DFT results

- gas-phase oxidative addition of N₂H₄ to the N,N'-dimethylacetamidinate complex Rh(Me-amd)(CO)₂, forming Rh(Me-amd)(NH₂)₂(CO)₂, Me-amd: N,N'-dimethylacetamidinate: transition-state theory with Eckart tunneling on ωB97M-V//ωB97X-D3(BJ) (remark: this method missed its lab check on rates; spin-contaminated; may be far slower at low pressure) log10 of the bimolecular rate constant in cm³/(molecule·s) at 100 °C (high-pressure limit) -45.2, log10 of the bimolecular rate constant in cm³/(molecule·s) at 200 °C (high-pressure limit) -38.9, log10 of the bimolecular rate constant in cm³/(molecule·s) at 300 °C (high-pressure limit) -34.6, log10 of the bimolecular rate constant in cm³/(molecule·s) at 400 °C (high-pressure limit) -31.6
- the gas-phase insertion RuOF4 + SiF2 → RuO(SiF3)F3: transition-state theory with Eckart tunneling on PBE0-D3(BJ)//ωB97X-D3(BJ) (ωB97X-V for some structures) (remark: the same calculation in ωB97M-V missed its lab check on rates; overstated, as the saddle lies below the reactants; may be far slower at low pressure) log10 of the bimolecular rate constant in cm³/(molecule·s) at 100 °C (high-pressure limit) -13.4, log10 of the bimolecular rate constant in cm³/(molecule·s) at 200 °C (high-pressure limit) -13.5, log10 of the bimolecular rate constant in cm³/(molecule·s) at 300 °C (high-pressure limit) -13.6, log10 of the bimolecular rate constant in cm³/(molecule·s) at 400 °C (high-pressure limit) -13.6
- gas-phase protolysis Pt(CH3)2(cod) + PH3 → Pt(CH3)(PH2)(cod) + CH4, cod: 1,5-cyclooctadiene: transition-state theory with Eckart tunneling on PBE0-D3(BJ)//ωB97X-D3(BJ) (remark: the same calculation in ωB97M-V missed its lab check on rates) log10 of the bimolecular rate constant in cm³/(molecule·s) at 100 °C (high-pressure limit) -27.3, log10 of the bimolecular rate constant in cm³/(molecule·s) at 200 °C (high-pressure limit) -24.6, log10 of the bimolecular rate constant in cm³/(molecule·s) at 300 °C (high-pressure limit) -22.8, log10 of the bimolecular rate constant in cm³/(molecule·s) at 400 °C (high-pressure limit) -21.5
- vapor-phase conversion of WH₂Cl₄ and SiH₄ into WH₃Cl₃ and SiH₃Cl by exchange of ligands: transition-state theory with Eckart tunneling on ωB97M-V//ωB97X-D3(BJ) (remark: not checked against measurements; a lower saddle may exist) log10 of the bimolecular rate constant in cm³/(molecule·s) at 100 °C (high-pressure limit) -18.1, log10 of the bimolecular rate constant in cm³/(molecule·s) at 200 °C (high-pressure limit) -17.2, log10 of the bimolecular rate constant in cm³/(molecule·s) at 300 °C (high-pressure limit) -16.6, log10 of the bimolecular rate constant in cm³/(molecule·s) at 400 °C (high-pressure limit) -16.2
- the gas-phase reaction HfCp2Cl2 + cyclo[CH2SiH2CH2SiH2] → Hf(CH2SiH2CH2SiH2(cyclo[CHCHCHCHCH]))CpCl2, second reactant: a molecular model of a carbosilane ring of two Si; surface modeled: a low-k organosilicate: transition-state theory with Eckart tunneling on PW6B95-D3(BJ)//ωB97X-D3(BJ) (remark: not checked against measurements; another of the model's groups binds in the highest saddle, which may lie too low) log10 of the bimolecular rate constant in cm³/(molecule·s) at 100 °C (high-pressure limit) -43.1, log10 of the bimolecular rate constant in cm³/(molecule·s) at 200 °C (high-pressure limit) -37.4, log10 of the bimolecular rate constant in cm³/(molecule·s) at 300 °C (high-pressure limit) -33.6, log10 of the bimolecular rate constant in cm³/(molecule·s) at 400 °C (high-pressure limit) -30.9
- gas-phase ligand exchange Al(CH3CH(CH3)O)(CH3)2 + GeH4 → AlH(CH3)2 + GeH3OCH(CH3)2: transition-state theory with Eckart tunneling on r2SCAN-D4//ωB97X-D3(BJ) (remark: not checked against measurements; in ωB97M-V at 300 °C it's limited by the products' separation, so only an upper bound) log10 of the bimolecular rate constant in cm³/(molecule·s) at 100 °C (high-pressure limit) -25.9, log10 of the bimolecular rate constant in cm³/(molecule·s) at 200 °C (high-pressure limit) -22.1, log10 of the bimolecular rate constant in cm³/(molecule·s) at 300 °C (high-pressure limit) -19.6, log10 of the bimolecular rate constant in cm³/(molecule·s) at 400 °C (high-pressure limit) -18.1
- vapor-phase conversion of TiH₃F and SiH₄ into TiH₄ and SiH₃F by exchange of ligands: transition-state theory with Eckart tunneling on PBE0-D3(BJ)//ωB97X-D3(BJ) (remark: not checked against measurements) log10 of the bimolecular rate constant in cm³/(molecule·s) at 100 °C (high-pressure limit) -27.2, log10 of the bimolecular rate constant in cm³/(molecule·s) at 200 °C (high-pressure limit) -23.5, log10 of the bimolecular rate constant in cm³/(molecule·s) at 300 °C (high-pressure limit) -21.1, log10 of the bimolecular rate constant in cm³/(molecule·s) at 400 °C (high-pressure limit) -19.6
- the gas-phase ligand exchange SiHCl3 + Ga(CH3)3 → SiHCl2CH3 + Ga(CH3)2Cl: transition-state theory with Eckart tunneling on r2SCAN-D4//ωB97X-D3(BJ) (remark: not checked against measurements) log10 of the bimolecular rate constant in cm³/(molecule·s) at 100 °C (high-pressure limit) -27.9, log10 of the bimolecular rate constant in cm³/(molecule·s) at 200 °C (high-pressure limit) -25.2, log10 of the bimolecular rate constant in cm³/(molecule·s) at 300 °C (high-pressure limit) -23.5, log10 of the bimolecular rate constant in cm³/(molecule·s) at 400 °C (high-pressure limit) -22.2